Computed values

gaseous GaCl2(dmae), name: dichloro(2-dimethylaminoethoxo)gallium
functional: ωB97X-D3(BJ)
energy of zero-point vibrations: 4.085 eV

the aqueous cleavage of the Si-N bond of SiF3-NHSiH3 (a cluster model of silicon nitride) by HF with H3O⁺, 3 further explicit waters, etchant at 1 mol/L, its parts already together, associative path
functional: ωB97M-V/SMD//B3LYP-D4
remark: this method missed its lab check; rough, as its top isn't a saddle; ωB97M-V's Si-N barriers are far below those from measured etch rates
maximum Gibbs energy rise from the reactants or any on- or off-path minimum to a later transition state at 25 °C: 54.8 kJ mol⁻¹
log10 of the Eyring rate constant per bond (s⁻¹) at 25 °C and 1 M preassociated etchant: 3.2

layer of adsorbed C2H5C5H4 on a Ni(111) slab, in-plane cell area 0.85 nm²
functional: rev-vdW-DF2
remark: a forced packing, past saturation
work function for an areal density of 4.7 adsorbates per nm²: 3.83 eV
average Bader charge per adsorbate at a coverage of 4.7 nm⁻²: -0.37 e

AB-type thermal ALD process (A = Ni(Me-amd)2, B = SiH2I2) for NiSi on NiSi(111) terminated by both Ni and Si, doses: 10 Pa for 2 s then 100 Pa for 10 s, with 5 s purges, Me-amd: N,N'-dimethylacetamidinate
functional: a mean-field microkinetic model on optB88-vdW//rev-vdW-DF2 (worse than guessing on published processes)
remark: this model missed its lab check; growth from the precursor alone may be false; the precursor already loosens a ligand as it lands; the model has no sink for the precursor's carbon, so any that stays limits growth; some by-products' volatility is assumed; unlimited, CVD-like growth from an endless supply of gas, with solid C favoured
net growth per cycle (GPC) of Ni at 200 °C: 1.6 atoms/nm²
net growth per cycle (GPC) of Si at 200 °C: 1.7 atoms/nm²

180° DW on (21-30) in wurtzite-type ZnSe, IDB* with kinks 2.5 u.c. apart, migration step = shift of the existing kinks, +3% biaxial strain ⊥ c
functional: r2SCAN+rVV10
mean bond length d_av of Zn away from the domain wall: 2.479 Å
mean bond distance around Zn atoms at the domain wall: 2.482 Å
mean Zn bond length at the transition state for domain-wall motion: 2.476 Å

formation of WH(BH2O)Cl4 from WOCl4 and BH3 via gas-phase addition
functional: ωB97X-D3(BJ)
q(W) (Hirshfeld, reactant 1): 0.69 e
d(B–H) of the reacting bond in the second reactant: 1.20 Å
Mayer bond order in reactant 2 of the B–H bond involved in the reaction: 0.98
charge on the boron centre in the second reactant by Hirshfeld partitioning: 0.18 e

gaseous SeH(OtBu), name: (tert-butoxo)hydridoselenium
functional: ωB97M-V//ωB97X-D3(BJ)
Se 4p contribution to the orbital from which the electron is removed in vertical ionisation: 85 %
O 2p contribution to the orbital from which the electron is removed in vertical ionisation: 8 %
root-mean-square (RMS) radius of the orbital from which the electron is removed in vertical ionization: 1.6 Å

single gas-phase pair of neutral Zn and Te atoms, lowest-energy spin-unrestricted solution found
functional: scalar-relativistic LDA
remark: unlike r2SCAN's
difference between the numbers of majority- and minority-spin electrons at 0.4 Å: 2
difference between the numbers of majority- and minority-spin electrons at 0.45 Å: 2
difference between the numbers of majority- and minority-spin electrons at 0.6 Å: 0.00

Si dangling bond (Ge, O, Si back bonds) near the interface in HfO2/SiO2/Si0.75Ge0.25(001) strained to match Si, 0.6 Å into the Si0.75Ge0.25 from interface 1, the upper (001) face of Si0.75Ge0.25 against SiO2, total charge -1, reaction: Si-H → H in one of that atom's back bonds
functional: r²SCAN
remark: one path at one site in one model; a carrier stays in the bands, so the reacting atoms have another charge; the same calculation in HSE06 missed its lab check
forward barrier height: 2.15 eV

α-quartz SiO2(0001) with a geminal silanol density of 9.7 nm⁻², C atom (in C12H33N4Zr; bonded to 3 H and C; C-C 1.51 Å) of reacted Zr(NEtMe)4 (turned into C12H33N4Zr (with H from the slab, on O)), at a coverage of 0.70/nm²
functional: PBEsol ΔSCF on r2SCAN+rVV10 geometries
remark: not checked against measurements; other products may be lower
core-level C 1s binding-energy shift (relative to C bonded to 3 H and C in gaseous Zr(NEtMe)4): 0.55 eV

H-terminated Ge(001)-(2×1) except at the reaction site, reaction PH3(g) → PH2* + H* (dissociative adsorption) at the two atoms of one dimer (bare Ge and bare Ge), A = 2.56 nm² per surface cell
functional: r2SCAN+rVV10
d(P–Ge) at the TS (bond formed): 2.36 Å
d(H–Ge) at the TS (bond formed): 2.01 Å
R(P-H) in the transition-state geometry, bond broken: 1.61 Å
lower bound on the imaginary frequency of the transition state: 862 cm^-1

freestanding (101)-oriented HfO2 thin film 8 cation layers thick, cut from the ferroelectric orthorhombic Pca2_1 phase, polar direction c, surface excess of 1 O per 36 Å² on each side, as peroxo species
functional: r2SCAN+rVV10
remark: not checked against measurements
E(parent bulk) − E(monoclinic P21/c bulk): 44.8 meV per cation